Computed values

| Crystal | Symmetry | Functional | Result |
|---|---|---|---|
| Sc2TeS2 | Immm | r2SCAN+rVV10 | Pugh's ductility index (B/G) 1.66; P-wave velocity VP 5.21 km s⁻¹; transverse sound velocity 3.01 km s⁻¹; average sound velocity 3.34 km s⁻¹; Debye temperature 341 K; minimum phonon thermal conductivity 0.73 W/(m·K) |
| SrRh2Ir3 | P6/mmm | r2SCAN meta-GGA | average volume per atom 17.5 Å³/atom |
| Mn3CoRh2As3 | Amm2 | r2SCAN meta-GGA | modulus of elasticity in shear 54.0 GPa; Young's modulus 141 GPa; Poisson's ratio (μ) 0.31; ρ_calc 8.35 g cm⁻³; modulus of hydrostatic compression 123 GPa; universal anisotropic index 0.11 |
| baylissite (K2Mg(CO3)2·4H2O) | - | r2SCAN+rVV10 | formation energy from the elements -1.58 eV per atom |